Calculated properties

| Compound | System | Theory | Remark | Result |
|---|---|---|---|---|
| (101)-oriented alpha-cristobalite SiO2 with 4.9 Q3 Si-OH surface sites per nm² | band of the symmetric C-H stretch of CH3 bonded to N (4 modes per cell) at the reacting site after the step O-SiMe3* + SiH(NMe2)3 → O-SiH(NMe2)2* + SiMe3(NMe2) (earlier: SiMe3(NMe2) binds at O-H and loses NMe2 as HNMe2), supercell cross-section 1.6 nm² | r2SCAN+rVV10 | not checked against measurements; the product may have lower forms | infrared intensity (per cell, field normal to the surface) 55 km/mol |
| hydroxylated α-Al2O3(0001) with a bridging OH density of 15.3 nm⁻² | band of the bend of OH bonded to two Al and Ru (the higher in wavenumber of 2 such; one mode per cell) at the reacting site after the step Ru(dmbd)(CO)3 → Ru(dmbd)(CO)2* + CO (dmbd = 2,3-dimethylbutadiene), supercell cross-section 1.4 nm² | rev-vdW-DF2 | not checked against measurements; the product may have lower forms | infrared intensity (per cell, field normal to the surface) 36 km/mol |
| clean monoclinic HfO2(-111) surface | band of the antisymmetric Hf-O stretch of O bonded to three Hf (mixed with the skeletal bend at Hf bonded to seven O; one mode per cell) at the reacting site before the step HfCl3* → HfCl2* + Cl* (earlier: HfCl4 dissociates at its bond to Cl), supercell cross-section 1.3 nm² | DFT (PBEsol) | not checked against measurements | infrared intensity (per cell, field normal to the surface) 59 km/mol |
| Si(100)-(2×1), with one OH and one H on each dimer, and every OH on the same side of the row | band of the N-C stretch of CH3 bonded to N (mixed with the N-C stretch of CH2 bonded to C and N; C-C stretch of CH3 bonded to C; the higher in wavenumber of 2 such; one mode per cell) at the reacting site after the step O-H* + Hf(NEtMe)4 → O-Hf(NEtMe)3* + HNEtMe, 1.2 nm² cell | rev-vdW-DF2 | not checked against measurements; the product may have lower forms | infrared intensity (per cell, field normal to the surface) 17 km/mol |
| pristine Ru(0001) slab | band of the rock of CH3 bonded to N (mixed with the antisymmetric N-C stretch of CH3 bonded to N; the 3rd highest in wavenumber of 3 such; 2 modes per cell) at the reacting site before the step NMe2* + H* → HNMe2 (earlier: HNMe2 dissociates at a bond to H), supercell cross-section 1.0 nm² | r2SCAN+rVV10 | not checked against measurements | infrared intensity (per cell, field normal to the surface) 0.0 km/mol |
| Ir(111) + 1/4 ML O (fcc hollows, 2×2) | band of the antisymmetric C-H stretch of CH3 bonded to C (2 modes per cell) at the reacting site after the step Ru(EtCp)2 → C14H17Ru* + H* (Ru(EtCp)2 dissociates at a C-H bond of an ethyl's CH3), supercell cross-section 1.0 nm² | rev-vdW-DF2 | not checked against measurements; the product may have lower forms | infrared intensity (per cell, field normal to the surface) 2.8 km/mol |
| amorphous InGaZnO4 surface with 6.9 OH groups per nm² | band of the skeletal bend at Si bonded to two C, N and O (mixed with the skeletal bend at N bonded to two C and Si; In-O stretch of OH bonded to Ga and In; one mode per cell) at the reacting site before the step O-H* + O-SiMe2(NMe2)* → (O)2SiMe2* + HNMe2 (earlier: SiMe2(NMe2)2 binds at O-H and loses NMe2 as HNMe2), supercell cross-section 1.2 nm² | DFT (PBEsol) | not checked against measurements; one small patch, and a learned potential made the glass; less sure, as it couples to atoms that were held; rough, from few k-points | infrared intensity (per cell, summed over both in-plane directions) 44 km/mol |
| β-Si3N4(10-10) with NH2 and NH coverages of 4.5 and 4.5 nm⁻² | band of the C-H stretch of CH3 bonded to N (the higher in wavenumber of 2 such; one mode per cell) at the reacting site after the step N-H* + Hf(NMe2)4 → N-Hf(NMe2)3* + HNMe2, supercell cross-section 1.3 nm² | DFT (PBEsol) | not checked against measurements; the product may have lower forms | infrared intensity (per cell, field normal to the surface) 2.8 km/mol |